Relaxed structures from a DFT study of these cases, among others:
- the reaction HCl(g) → HCl(surface, split or whole) on a rearranged form of bare β-Ga2O3(010), after adsorbing 0.7 HCl per nm²
- the reaction HCl(g) → HCl(surface, split or whole) on a rearranged form of bare β-Ga2O3(010), after adsorbing 2.9 HCl per nm²
- the removal of one surface atom as H2O(g) on a rearranged form of bare β-Ga2O3(010), after adsorbing 2.9 HCl per nm²
- the reaction HCl(g) → HCl(surface, split or whole) on a rearranged form of bare β-Ga2O3(010), after adsorbing 5.1 HCl per nm²
- the removal of one surface atom as GaCl3(g) on a rearranged form of bare β-Ga2O3(010), after adsorbing 5.1 HCl per nm²
- the removal of one surface atom as H2O(g) on a rearranged form of bare β-Ga2O3(010), after adsorbing 5.1 HCl per nm²
- the reaction HCl(g) → HCl(surface, split or whole) on a rearranged form of bare β-Ga2O3(010), after adsorbing 7.3 HCl per nm²
- the removal of one surface atom as GaCl3(g) on a rearranged form of bare β-Ga2O3(010), after adsorbing 7.3 HCl per nm²

They can include metastable forms and reference structures, such as a clean host or a free molecule. Learned potentials proposed many of the starting structures, and made any amorphous part.

The surface at one coverage (ClGa48HO72), relaxed in r2SCAN+rVV10 with the first 40 atoms held:
122
Lattice="11.595 0 0 -2.9132 11.8541 0 0 0 27" pbc="T T F"
O 1.456 0.069 2.014
O 7.253 0.069 2.014
O 1.499 3.641 2.036
O 7.296 3.641 2.036
O 4.134 3.983 2
O 9.931 3.983 2
O -1.263 7.878 2.001
O 4.535 7.878 2.001
O 1.372 8.219 2.036
O 7.17 8.219 2.036
O 1.416 11.791 2.014
O 7.213 11.791 2.014
Ga 1.415 1.8 2.404
Ga 7.213 1.8 2.404
Ga -0.049 4.481 2.366
Ga 5.748 4.481 2.366
Ga 2.92 7.38 2.366
Ga 8.718 7.38 2.366
Ga 1.456 10.06 2.404
Ga 7.253 10.06 2.404
Ga 4.34 0.983 3.488
Ga 10.137 0.983 3.488
Ga 3.006 4.064 3.47
Ga 8.803 4.064 3.47
Ga -0.135 7.796 3.471
Ga 5.663 7.796 3.471
Ga -1.469 10.877 3.488
Ga 4.329 10.877 3.488
O 0.099 5.854 3.574
O 5.896 5.854 3.574
O 2.772 6.006 3.574
O 8.57 6.006 3.574
O 0.068 2.008 3.723
O 5.866 2.008 3.723
O 2.818 2.07 3.684
O 8.616 2.07 3.684
O 0.053 9.79 3.684
O 5.85 9.79 3.684
O 2.803 9.852 3.722
O 8.6 9.852 3.722
O 4.311 0.029 5.112
O 10.112 0.021 5.102
O 1.567 3.891 5.136
O 7.374 3.9 5.115
O 4.164 4.091 5.075
O 9.94 4.118 5.13
O -1.315 7.769 5.073
O 4.474 7.777 5.06
O 1.289 7.966 5.137
O 7.089 7.97 5.128
O -1.439 11.824 5.122
O 4.37 11.845 5.105
Ga 1.372 1.901 5.221
Ga 7.163 1.923 5.184
Ga -0.002 4.901 5.188
Ga 5.803 4.899 5.177
Ga 2.85 6.934 5.193
Ga 8.648 6.934 5.186
Ga 1.522 9.963 5.185
Ga 7.316 9.953 5.175
Ga 4.349 1.081 6.644
Ga 10.171 1.063 6.621
O 2.775 2.064 6.622
O 8.61 2.071 6.616
Ga 3.024 4.046 6.632
Ga -0.161 7.795 6.594
Ga 5.606 7.799 6.592
O 0.107 9.786 6.61
O 5.863 9.799 6.586
Ga 4.302 10.839 6.648
O 5.953 1.949 6.662
O 0.148 1.968 6.701
Ga 8.8 4.091 6.718
O 0.057 5.903 6.715
O 5.851 5.917 6.685
O 2.828 5.962 6.73
O 2.76 9.863 6.661
O 8.547 9.878 6.665
Ga -1.468 10.812 6.672
O 8.654 6.013 6.766
Ga 7.256 1.947 8.047
Ga 1.474 9.946 8.043
Ga 7.22 9.971 8.007
O 4.398 -0.001 8.132
O 7.37 3.822 8.108
O 4.309 3.854 8.071
O 4.427 7.985 8.122
O -1.325 8.071 8.121
O 7.19 11.85 8.114
O 7.246 0.016 8.182
Ga 1.327 1.901 8.207
O 1.616 3.814 8.248
O 10.086 3.894 8.196
Ga 5.852 4.862 8.226
Ga 8.694 7.144 8.226
O 7.087 8.088 8.203
O -1.421 11.827 8.201
Ga 0.082 4.884 8.273
Ga 2.884 6.954 8.314
O 1.358 8.049 8.307
Ga 2.981 0.017 9.35
Ga 5.788 11.815 9.355
O 2.719 1.835 9.589
Ga 3.215 3.753 9.638
O -0.051 6.04 9.621
O 5.978 5.998 9.628
Ga 5.607 8.076 9.626
O 6.166 10.022 9.635
O 0.427 10.053 9.649
O 8.352 1.769 9.679
O 2.951 5.785 9.664
Ga -0.141 8.09 9.672
O 8.548 6.319 9.828
Ga 9.586 3.188 9.885
H 7.616 6.015 9.995
Cl -0.155 1.865 10.188
Ga 4.458 5.885 10.84
Ga -1.451 6.008 10.887
O 4.216 4.107 11.123
O -1.014 7.746 11.228
O 4.744 7.658 11.16
O 9.691 4.308 11.27

The surface at one coverage (Cl4Ga48H4O72), relaxed in r2SCAN+rVV10 with the first 40 atoms held:
128
Lattice="11.595 0 0 -2.9132 11.8541 0 0 0 27" pbc="T T F"
O 1.456 0.069 2.014
O 7.253 0.069 2.014
O 1.499 3.641 2.036
O 7.296 3.641 2.036
O 4.134 3.983 2
O 9.931 3.983 2
O -1.263 7.878 2.001
O 4.535 7.878 2.001
O 1.372 8.219 2.036
O 7.17 8.219 2.036
O 1.416 11.791 2.014
O 7.213 11.791 2.014
Ga 1.415 1.8 2.404
Ga 7.213 1.8 2.404
Ga -0.049 4.481 2.366
Ga 5.748 4.481 2.366
Ga 2.92 7.38 2.366
Ga 8.718 7.38 2.366
Ga 1.456 10.06 2.404
Ga 7.253 10.06 2.404
Ga 4.34 0.983 3.488
Ga 10.137 0.983 3.488
Ga 3.006 4.064 3.47
Ga 8.803 4.064 3.47
Ga -0.135 7.796 3.471
Ga 5.663 7.796 3.471
Ga -1.469 10.877 3.488
Ga 4.329 10.877 3.488
O 0.099 5.854 3.574
O 5.896 5.854 3.574
O 2.772 6.006 3.574
O 8.57 6.006 3.574
O 0.068 2.008 3.723
O 5.866 2.008 3.723
O 2.818 2.07 3.684
O 8.616 2.07 3.684
O 0.053 9.79 3.684
O 5.85 9.79 3.684
O 2.803 9.852 3.722
O 8.6 9.852 3.722
O 4.186 4.082 5.048
O 9.982 4.083 5.049
O -1.315 7.778 5.049
O 4.483 7.778 5.049
O 4.304 0.043 5.136
O 10.101 0.043 5.136
O 1.574 3.879 5.117
O 7.371 3.881 5.118
O 1.297 7.981 5.117
O 7.095 7.98 5.118
O -1.433 11.817 5.136
O 4.365 11.817 5.136
Ga 1.346 1.881 5.189
Ga 7.144 1.882 5.189
Ga 0.017 4.905 5.187
Ga 5.814 4.906 5.188
Ga 2.854 6.955 5.186
Ga 8.652 6.955 5.188
Ga 1.525 9.979 5.189
Ga 7.322 9.979 5.189
O 2.781 2.076 6.603
O 8.578 2.078 6.603
Ga 3.024 4.067 6.556
Ga 8.821 4.068 6.558
Ga -0.153 7.793 6.557
Ga 5.645 7.792 6.558
O 0.091 9.784 6.603
O 5.888 9.783 6.603
Ga 4.332 1.027 6.721
Ga 10.129 1.027 6.721
O 0.132 1.925 6.691
O 5.93 1.927 6.691
O 0.044 5.908 6.704
O 5.841 5.907 6.707
O 2.827 5.952 6.704
O 8.626 5.953 6.707
O 2.74 9.935 6.69
O 8.536 9.934 6.692
Ga -1.461 10.832 6.721
Ga 4.337 10.834 6.722
Ga 1.425 1.889 8.047
Ga 7.222 1.892 8.048
O 4.268 3.926 8.042
O 10.066 3.926 8.042
O -1.396 7.934 8.042
O 4.4 7.934 8.041
Ga 1.447 9.97 8.047
Ga 7.243 9.968 8.049
O 1.515 3.892 8.162
O 7.313 3.896 8.167
O 1.356 7.968 8.162
O 7.153 7.965 8.168
O 4.285 0.029 8.268
O 10.081 0.028 8.268
Ga -0.006 4.957 8.308
Ga 5.789 4.96 8.314
Ga 2.877 6.902 8.308
Ga 8.677 6.902 8.314
O -1.411 11.831 8.268
O 4.384 11.833 8.268
Ga 3.043 3.783 9.474
Ga 8.843 3.784 9.477
Ga -0.171 8.077 9.474
Ga 5.622 8.077 9.477
Ga 2.894 0.003 9.621
Ga 8.69 0.004 9.621
O 2.492 1.986 9.551
O 8.289 1.987 9.551
O 0.381 9.874 9.551
O 6.173 9.874 9.55
O 2.912 5.747 9.742
O -0.04 6.112 9.743
O 8.724 5.748 9.751
O 5.742 6.113 9.751
O 4.308 3.929 10.866
O 10.112 3.926 10.865
O -1.436 7.931 10.867
O 4.35 7.935 10.863
Ga -1.447 5.927 11.02
Ga 4.319 5.933 11.021
H 4.21 3.417 11.677
H 10.032 3.407 11.673
H -1.338 8.443 11.678
H 4.43 8.451 11.672
Cl 2.895 0.003 11.782
Cl 8.706 0.008 11.782
Cl -1.381 5.924 13.174
Cl 4.262 5.936 13.174

The surface at one coverage (Cl7Ga48H7O72), relaxed in r2SCAN+rVV10 with the first 40 atoms held:
134
Lattice="11.595 0 0 -2.9132 11.8541 0 0 0 27" pbc="T T F"
O 1.456 0.069 2.014
O 7.253 0.069 2.014
O 1.499 3.641 2.036
O 7.296 3.641 2.036
O 4.134 3.983 2
O 9.931 3.983 2
O -1.263 7.878 2.001
O 4.535 7.878 2.001
O 1.372 8.219 2.036
O 7.17 8.219 2.036
O 1.416 11.791 2.014
O 7.213 11.791 2.014
Ga 1.415 1.8 2.404
Ga 7.213 1.8 2.404
Ga -0.049 4.481 2.366
Ga 5.748 4.481 2.366
Ga 2.92 7.38 2.366
Ga 8.718 7.38 2.366
Ga 1.456 10.06 2.404
Ga 7.253 10.06 2.404
Ga 4.34 0.983 3.488
Ga 10.137 0.983 3.488
Ga 3.006 4.064 3.47
Ga 8.803 4.064 3.47
Ga -0.135 7.796 3.471
Ga 5.663 7.796 3.471
Ga -1.469 10.877 3.488
Ga 4.329 10.877 3.488
O 0.099 5.854 3.574
O 5.896 5.854 3.574
O 2.772 6.006 3.574
O 8.57 6.006 3.574
O 0.068 2.008 3.723
O 5.866 2.008 3.723
O 2.818 2.07 3.684
O 8.616 2.07 3.684
O 0.053 9.79 3.684
O 5.85 9.79 3.684
O 2.803 9.852 3.722
O 8.6 9.852 3.722
O 4.304 0.03 5.124
O 10.102 0.03 5.117
O 1.558 3.876 5.144
O 7.367 3.876 5.102
O 4.163 4.073 5.072
O 9.975 4.069 5.069
O -1.292 7.787 5.072
O 4.491 7.789 5.069
O 1.314 7.985 5.144
O 7.096 7.984 5.091
O -1.433 11.834 5.123
O 4.361 11.831 5.117
Ga 1.335 1.897 5.233
Ga 7.149 1.894 5.212
Ga 0.001 4.907 5.178
Ga 5.802 4.888 5.167
Ga 2.872 6.952 5.178
Ga 8.662 6.977 5.157
Ga 1.534 9.967 5.232
Ga 7.314 9.965 5.211
O 8.579 2.06 6.633
Ga 3.006 4.039 6.599
Ga 8.778 4.053 6.573
O 8.638 5.956 6.649
Ga -0.124 7.822 6.594
Ga 5.684 7.803 6.579
O 5.883 9.803 6.626
Ga 10.137 1.031 6.658
Ga 4.338 1.053 6.657
O 0.144 1.925 6.745
O 5.945 1.935 6.697
O 2.767 2.063 6.653
O 0.079 5.915 6.695
O 2.788 5.944 6.694
O 5.83 5.902 6.66
O 0.102 9.8 6.651
O 2.72 9.937 6.742
O 8.523 9.924 6.69
Ga -1.47 10.81 6.655
Ga 4.324 10.824 6.654
O 7.373 3.915 8.105
O 4.24 4.009 8.103
O 10.047 4.028 8.074
O -1.357 7.856 8.099
O 4.405 7.853 8.07
O 7.097 7.956 8.053
O 10.068 0.01 8.229
O 4.313 0.078 8.232
Ga 1.385 1.847 8.231
Ga 7.164 1.933 8.181
O 1.584 3.86 8.238
Ga 0.052 4.874 8.213
Ga 5.82 4.935 8.242
Ga 2.82 6.984 8.213
Ga 8.645 6.978 8.182
O 1.285 7.999 8.241
Ga 7.289 9.912 8.173
Ga 1.48 10.018 8.229
O -1.452 11.785 8.234
O 4.401 11.832 8.23
O 8.513 2.207 9.523
Ga 8.888 4.054 9.538
O 5.955 9.611 9.534
O 2.734 2.047 9.582
O 5.81 2.068 9.596
Ga 3.1 3.932 9.596
Ga 5.538 7.765 9.567
Ga -0.219 7.928 9.598
O 0.129 9.814 9.579
O 8.652 9.764 9.586
Ga 9.902 1.075 9.718
O -0.036 1.897 9.692
O 2.814 5.864 9.691
O 8.47 5.909 9.685
O 0.026 5.99 9.692
O 6.013 5.993 9.705
O 2.893 9.984 9.684
Ga 4.571 10.754 9.712
Ga 4.246 1.051 9.814
Ga -1.389 10.798 9.806
H 7.43 5.958 9.866
H 8.251 9.568 10.443
H 0.424 1.87 10.546
H 6.198 2.288 10.453
H -0.379 5.604 10.493
H 3.222 6.254 10.49
H 2.456 9.947 10.548
Cl 5.785 11.842 11.39
Cl 9.974 3.977 11.488
Cl 4.375 7.919 11.486
Cl 3.949 3.891 11.614
Cl -1.065 7.969 11.619
Cl 4.613 0.092 11.711
Cl -1.793 11.76 11.698

The surface at one coverage (Cl10Ga48H10O72), relaxed in r2SCAN+rVV10 with the first 40 atoms held:
140
Lattice="11.595 0 0 -2.9132 11.8541 0 0 0 27" pbc="T T F"
O 1.456 0.069 2.014
O 7.253 0.069 2.014
O 1.499 3.641 2.036
O 7.296 3.641 2.036
O 4.134 3.983 2
O 9.931 3.983 2
O -1.263 7.878 2.001
O 4.535 7.878 2.001
O 1.372 8.219 2.036
O 7.17 8.219 2.036
O 1.416 11.791 2.014
O 7.213 11.791 2.014
Ga 1.415 1.8 2.404
Ga 7.213 1.8 2.404
Ga -0.049 4.481 2.366
Ga 5.748 4.481 2.366
Ga 2.92 7.38 2.366
Ga 8.718 7.38 2.366
Ga 1.456 10.06 2.404
Ga 7.253 10.06 2.404
Ga 4.34 0.983 3.488
Ga 10.137 0.983 3.488
Ga 3.006 4.064 3.47
Ga 8.803 4.064 3.47
Ga -0.135 7.796 3.471
Ga 5.663 7.796 3.471
Ga -1.469 10.877 3.488
Ga 4.329 10.877 3.488
O 0.099 5.854 3.574
O 5.896 5.854 3.574
O 2.772 6.006 3.574
O 8.57 6.006 3.574
O 0.068 2.008 3.723
O 5.866 2.008 3.723
O 2.818 2.07 3.684
O 8.616 2.07 3.684
O 0.053 9.79 3.684
O 5.85 9.79 3.684
O 2.803 9.852 3.722
O 8.6 9.852 3.722
O 4.292 0.031 5.117
O 10.108 0.02 5.117
O 1.556 3.901 5.114
O 7.365 3.873 5.124
O 4.175 4.08 5.064
O 9.979 4.09 5.079
Ga 2.865 6.982 5.149
O -1.261 7.754 5.124
O 4.502 7.788 5.065
O 1.299 7.983 5.118
O 7.101 7.97 5.114
O -1.452 11.838 5.102
O 4.372 11.829 5.115
Ga 1.337 1.91 5.212
Ga 7.139 1.888 5.224
Ga 0.002 4.945 5.215
Ga 5.808 4.899 5.171
Ga 8.681 6.977 5.157
Ga 1.512 9.965 5.215
Ga 7.303 9.955 5.219
O 2.778 2.077 6.611
O 8.576 2.05 6.627
Ga 8.796 4.023 6.583
Ga 2.982 4.068 6.562
O 8.583 5.931 6.643
Ga 5.661 7.807 6.587
O 5.891 9.785 6.638
Ga -1.51 10.778 6.592
Ga 4.33 10.806 6.648
Ga 10.142 1.031 6.655
Ga 4.343 1.051 6.653
O 5.954 1.927 6.723
O 0.134 1.957 6.702
O 5.85 5.898 6.692
O 2.801 5.97 6.65
Ga -0.078 7.804 6.686
O 0.071 9.814 6.659
O 2.721 9.944 6.684
O 8.508 9.867 6.705
O 0.022 5.881 6.804
O 1.604 3.908 8.11
O 4.224 4.003 8.076
O 9.934 4.039 8.141
Ga 8.561 6.936 8.147
Ga 2.775 7.046 8.14
O -1.449 7.872 8.119
O 4.408 7.853 8.077
O 1.273 8.058 8.101
O -1.459 11.851 8.114
O 4.289 0.066 8.225
Ga 7.203 1.834 8.213
Ga 1.41 1.921 8.159
O 7.34 3.858 8.189
Ga 5.805 4.864 8.213
O 7.027 7.944 8.168
Ga 7.281 9.941 8.222
Ga 1.502 9.976 8.179
O 4.374 11.784 8.218
O 7.234 11.85 8.199
Ga -0.014 4.784 8.315
H -0.893 11.421 8.782
O 8.649 2.029 9.479
O 2.735 2.119 9.542
Ga 3.048 3.985 9.537
O 0.046 2.104 9.557
Ga 8.702 3.941 9.61
O 2.712 5.893 9.593
Ga 5.53 7.914 9.583
O 8.672 9.693 9.632
O 5.909 9.752 9.583
O 2.811 9.936 9.61
O 0.017 10.065 9.557
Ga 10.12 1.013 9.749
O 5.844 1.975 9.657
O 8.701 5.921 9.667
O 5.875 5.999 9.707
Ga -1.302 8.805 9.673
Ga 4.218 1.073 9.798
Ga 4.448 10.841 9.815
H 2.669 9.326 10.349
H 0.527 2.108 10.397
H 8.198 6.236 10.443
H 2.99 6.311 10.43
H 0.301 10.451 10.42
H 6.287 2.109 10.513
Cl -0.008 5.092 10.515
H 5.548 5.574 10.524
H 8.384 10.139 10.454
H -0.7 6.926 11.017
O -1.023 7.837 11.202
Cl 4.182 7.888 11.4
Cl 4.096 4.052 11.489
Cl 10.65 0.033 11.588
Cl 3.879 0.056 11.675
Cl 7.998 3.925 11.682
Cl 4.391 11.84 11.693
Cl 7.494 7.682 12.049
Ga 9.544 7.926 12.841
Cl -1.672 9.944 13.415
Cl -1.367 6.279 13.983

The surface at one coverage (Cl14Ga48H14O72), relaxed in r2SCAN+rVV10 with the first 40 atoms held:
148
Lattice="11.595 0 0 -2.9132 11.8541 0 0 0 27" pbc="T T F"
O 1.456 0.069 2.014
O 7.253 0.069 2.014
O 1.499 3.641 2.036
O 7.296 3.641 2.036
O 4.134 3.983 2
O 9.931 3.983 2
O -1.263 7.878 2.001
O 4.535 7.878 2.001
O 1.372 8.219 2.036
O 7.17 8.219 2.036
O 1.416 11.791 2.014
O 7.213 11.791 2.014
Ga 1.415 1.8 2.404
Ga 7.213 1.8 2.404
Ga -0.049 4.481 2.366
Ga 5.748 4.481 2.366
Ga 2.92 7.38 2.366
Ga 8.718 7.38 2.366
Ga 1.456 10.06 2.404
Ga 7.253 10.06 2.404
Ga 4.34 0.983 3.488
Ga 10.137 0.983 3.488
Ga 3.006 4.064 3.47
Ga 8.803 4.064 3.47
Ga -0.135 7.796 3.471
Ga 5.663 7.796 3.471
Ga -1.469 10.877 3.488
Ga 4.329 10.877 3.488
O 0.099 5.854 3.574
O 5.896 5.854 3.574
O 2.772 6.006 3.574
O 8.57 6.006 3.574
O 0.068 2.008 3.723
O 5.866 2.008 3.723
O 2.818 2.07 3.684
O 8.616 2.07 3.684
O 0.053 9.79 3.684
O 5.85 9.79 3.684
O 2.803 9.852 3.722
O 8.6 9.852 3.722
O 4.31 0.036 5.129
O 10.107 0.036 5.129
O 1.57 3.877 5.116
O 7.368 3.877 5.116
O 4.172 4.069 5.077
O 9.969 4.069 5.077
O -1.285 7.789 5.091
O 4.513 7.789 5.091
O 1.31 7.977 5.111
O 7.108 7.977 5.111
O -1.435 11.829 5.12
O 4.362 11.829 5.12
Ga 1.334 1.894 5.213
Ga 7.132 1.894 5.213
Ga 0.007 4.891 5.159
Ga 5.805 4.891 5.159
Ga 2.878 6.973 5.163
Ga 8.676 6.973 5.163
Ga 1.525 9.961 5.222
Ga 7.322 9.961 5.222
O 2.767 2.076 6.627
O 8.565 2.076 6.627
Ga 2.993 4.062 6.591
Ga 8.791 4.062 6.591
Ga -0.093 7.8 6.629
Ga 5.705 7.8 6.629
O 0.108 9.784 6.634
O 5.905 9.784 6.634
Ga -1.464 10.756 6.623
Ga 4.333 10.756 6.623
Ga 4.339 1.05 6.673
Ga 10.137 1.05 6.673
O 0.124 1.98 6.718
O 5.921 1.98 6.717
O 0.047 5.891 6.666
O 5.845 5.891 6.666
O 2.812 5.957 6.67
O 8.61 5.957 6.67
O 2.725 9.905 6.712
O 8.523 9.905 6.712
O 1.507 0.02 8.109
O 7.305 0.02 8.109
Ga 1.435 1.927 8.135
Ga 7.232 1.927 8.135
O 1.317 7.982 8.143
O 7.115 7.982 8.143
O 4.236 0.029 8.208
O 10.033 0.029 8.208
O 1.506 3.888 8.168
O 7.303 3.888 8.167
O 4.148 4.019 8.162
O 9.945 4.019 8.162
Ga -0.054 4.879 8.184
Ga 5.743 4.879 8.184
Ga 2.873 7.021 8.172
Ga 8.67 7.021 8.172
O -1.292 7.8 8.151
O 4.506 7.8 8.151
Ga 1.472 9.954 8.21
Ga 7.269 9.953 8.21
H -1.78 11.4 8.887
H 4.017 11.4 8.887
O 2.746 2.146 9.517
O 8.544 2.146 9.517
O 0.041 9.712 9.489
O 5.839 9.711 9.49
Ga 2.891 4.011 9.642
Ga 8.688 4.011 9.641
O 0.043 5.947 9.667
O 2.923 5.912 9.654
O 5.841 5.947 9.667
O 8.721 5.912 9.654
Ga -0.199 7.859 9.745
Ga 5.598 7.859 9.746
Ga 3.893 0.791 9.862
Ga 9.691 0.791 9.862
Cl 2.944 10.137 9.99
Cl 8.741 10.137 9.99
Cl 0.081 1.71 10.23
Cl 5.879 1.709 10.229
H 0.069 10.196 10.335
H 5.866 10.196 10.335
H 0.48 5.501 10.42
H 6.276 5.5 10.42
H 2.618 6.396 10.445
H 8.411 6.397 10.443
O 1.524 7.739 11.042
O 7.322 7.739 11.041
H 0.859 3.453 11.067
H 6.657 3.452 11.066
O 1.481 4.202 11.099
O 7.278 4.202 11.098
H 2.15 8.494 11.062
H 7.946 8.495 11.059
Cl -1.289 7.805 11.697
Cl 4.507 7.804 11.697
Cl 0.316 11.739 11.696
Cl 6.112 11.739 11.696
Cl 4.252 4.056 11.831
Cl 10.049 4.056 11.833
H 1.275 7.544 11.964
H 7.08 7.54 11.964
Ga 2.249 4.214 12.845
Ga 8.045 4.215 12.845
Cl 1.899 6.108 13.771
Cl 7.693 6.11 13.768
Cl 1.658 2.476 13.892
Cl 7.45 2.479 13.893

The surface at one coverage (Cl14Ga48H14O72), relaxed in r2SCAN+rVV10 with the first 40 atoms held:
148
Lattice="11.595 0 0 -2.9132 11.8541 0 0 0 27" pbc="T T F"
O 1.456 0.069 2.014
O 7.253 0.069 2.014
O 1.499 3.641 2.036
O 7.296 3.641 2.036
O 4.134 3.983 2
O 9.931 3.983 2
O -1.263 7.878 2.001
O 4.535 7.878 2.001
O 1.372 8.219 2.036
O 7.17 8.219 2.036
O 1.416 11.791 2.014
O 7.213 11.791 2.014
Ga 1.415 1.8 2.404
Ga 7.213 1.8 2.404
Ga -0.049 4.481 2.366
Ga 5.748 4.481 2.366
Ga 2.92 7.38 2.366
Ga 8.718 7.38 2.366
Ga 1.456 10.06 2.404
Ga 7.253 10.06 2.404
Ga 4.34 0.983 3.488
Ga 10.137 0.983 3.488
Ga 3.006 4.064 3.47
Ga 8.803 4.064 3.47
Ga -0.135 7.796 3.471
Ga 5.663 7.796 3.471
Ga -1.469 10.877 3.488
Ga 4.329 10.877 3.488
O 0.099 5.854 3.574
O 5.896 5.854 3.574
O 2.772 6.006 3.574
O 8.57 6.006 3.574
O 0.068 2.008 3.723
O 5.866 2.008 3.723
O 2.818 2.07 3.684
O 8.616 2.07 3.684
O 0.053 9.79 3.684
O 5.85 9.79 3.684
O 2.803 9.852 3.722
O 8.6 9.852 3.722
O 4.304 0.035 5.105
O 10.118 0.03 5.114
O 1.56 3.893 5.116
O 7.377 3.885 5.109
O 4.161 4.085 5.081
O 9.968 4.078 5.083
O -1.295 7.772 5.072
O 4.516 7.758 5.096
O 1.311 7.977 5.135
O 7.105 7.958 5.114
O -1.426 11.84 5.125
O 4.363 11.827 5.114
Ga 1.333 1.905 5.186
Ga 7.168 1.892 5.218
Ga -0.009 4.915 5.177
Ga 5.811 4.891 5.168
Ga 2.878 6.963 5.184
Ga 8.664 6.952 5.174
Ga 1.549 9.967 5.225
Ga 7.312 9.952 5.226
Ga 4.377 1.129 6.572
O 2.77 2.086 6.616
O 8.583 2.077 6.629
Ga 8.79 4.041 6.625
Ga 2.969 4.099 6.578
Ga -0.118 7.816 6.58
Ga 5.696 7.781 6.633
O 5.908 9.746 6.625
O 0.11 9.795 6.633
Ga 10.132 1.055 6.651
O 0.13 1.956 6.705
O 5.948 2.019 6.695
O 0.079 5.914 6.696
O 5.851 5.857 6.704
O 8.632 5.947 6.691
O 2.831 5.993 6.73
O 2.744 9.91 6.705
O 8.55 9.889 6.69
Ga -1.462 10.801 6.651
Ga 4.362 10.802 6.67
Ga 1.457 1.858 8.044
O 4.161 0.084 8.07
O 1.555 3.877 8.109
O 4.191 3.949 8.121
O 10.002 4.003 8.127
O -1.304 7.863 8.104
Ga 7.2 1.847 8.204
O 7.379 3.832 8.211
Ga 5.82 4.808 8.214
Ga -0.008 4.877 8.224
Ga 8.704 6.967 8.219
O 4.542 7.775 8.203
O 7.143 7.935 8.161
Ga 7.363 9.923 8.205
Ga 1.502 10.009 8.19
O -1.546 11.839 8.21
O 4.458 11.845 8.158
O 7.082 11.836 8.155
Ga 2.907 7.015 8.278
O 1.37 8.021 8.268
H 9.024 0.032 8.398
H 4.511 0.543 8.862
H 3.617 10.964 9.129
O 8.605 2.04 9.534
O 5.926 9.752 9.465
O 0.148 9.854 9.518
O 2.936 10.287 9.483
Ga 3.002 3.94 9.55
Ga -0.141 7.969 9.592
O 8.721 9.85 9.608
O 2.332 2.167 9.68
Ga 8.923 3.909 9.742
O 2.837 5.812 9.719
O 5.781 5.891 9.719
O 8.809 5.866 9.703
O 0.16 6.032 9.661
Ga 5.762 7.868 9.705
Ga -1.331 10.867 9.8
Cl 5.665 1.713 10.068
H 8.589 1.478 10.32
H 5.966 10.281 10.284
H 6.306 5.493 10.439
H 8.408 9.365 10.4
H 2.642 10.532 10.387
H 2.157 1.659 10.502
H -0.21 5.623 10.469
H 8.51 6.33 10.514
H 2.448 6.12 10.557
H 6.861 3.283 10.96
Cl 10.677 3.644 11.143
H 4.361 2.932 11.231
O 3.859 3.77 11.247
O 7.411 4.069 11.153
Cl 7.297 7.827 11.442
Cl 3.996 8.09 11.363
Cl 1.504 0.11 11.65
Cl -0.836 7.982 11.655
Cl 5.689 11.297 12.064
Cl 2.189 10.792 12.476
Cl 1.88 5.73 12.766
Ga 4.145 9.913 12.805
Ga 7.396 4.21 13.047
Ga 3.512 4.355 13.014
Cl 5.433 5.493 13.435
Cl 6.925 2.261 13.734
Cl 8.902 5.481 13.779
Cl 3.255 2.662 14.246
Cl 4.574 9.092 14.704
